Y$_2$ScNbO$_7$ (space group Cmcm)
functional: DFT (r2SCAN)
density: 5.120 g/cm^3
average nearest-neighbor distance: 2.083 angstrom
lattice parameter along the a axis: 10.49 angstrom
cell length b: 7.250 angstrom
c-axis lattice parameter: 7.295 angstrom
⟨d⟩ from the Y site to its 7 NNs: 2.325 angstrom

Mo5CrN6 (space group C2/m)
functional: DFT (r2SCAN)
density: 8.614 g/cm^3
average nearest-neighbor distance: 2.095 angstrom
lattice parameter along the a axis: 5.585 angstrom
cell length b: 8.858 angstrom
c-axis lattice parameter: 5.019 angstrom
lattice angle β of the conventional cell: 107.0 °

HfTi$_2$PdNi$_3$P$_4$ (space group Pm)
functional: DFT (r2SCAN)
density: 7.258 g/cm^3
average nearest-neighbor distance: 2.339 angstrom
lattice parameter along the a axis: 6.153 angstrom
cell length b: 3.622 angstrom
c-axis lattice parameter: 6.986 angstrom
lattice angle β of the conventional cell: 90.14 °

Cu4Ba2SrCaBi4 (space group C2/m)
functional: DFT (r2SCAN)
density: 7.258 g/cm^3
average nearest-neighbor distance: 2.944 angstrom
lattice parameter along the a axis: 19.90 angstrom
cell length b: 4.656 angstrom
c-axis lattice parameter: 8.059 angstrom
lattice angle β of the conventional cell: 113.9 °

Sc2Au2Cd3 (space group C2/m)
functional: DFT (r2SCAN)
density: 9.444 g/cm^3
average nearest-neighbor distance: 2.799 angstrom
lattice parameter along the a axis: 8.338 angstrom
cell length b: 4.809 angstrom
c-axis lattice parameter: 7.714 angstrom
lattice angle β of the conventional cell: 111.0 °

Co$_3$Ni$_2$Si$_5$ (space group C2/m)
functional: DFT (r2SCAN)
density: 6.859 g/cm^3
average nearest-neighbor distance: 2.370 angstrom
lattice parameter along the a axis: 11.57 angstrom
cell length b: 3.929 angstrom
c-axis lattice parameter: 4.790 angstrom
lattice angle β of the conventional cell: 104.9 °

TaW$_2$AlC$_2$ (space group P6$_3$/mmc)
functional: DFT (r2SCAN)
density: 13.13 g/cm^3
average nearest-neighbor distance: 2.252 angstrom
lattice parameter along the a axis: 3.051 angstrom
c-axis lattice parameter: 18.81 angstrom
⟨d⟩ from the Ta site to its 6 NNs: 2.208 angstrom

Ti$_4$PbSiN$_2$ (space group P$\bar{6}$m2)
functional: DFT (r2SCAN)
density: 6.885 g/cm^3
average nearest-neighbor distance: 2.281 angstrom
lattice parameter along the a axis: 3.100 angstrom
c-axis lattice parameter: 13.18 angstrom
⟨d⟩ from the Pb site to its 12 NNs: 3.051 angstrom